Calculated properties

DFT-PBE predicts that a Sn2ZnPt(10-10) slab (P-3m1) (15.2 Å thick) has a surface energy σ of 0.63 J/m².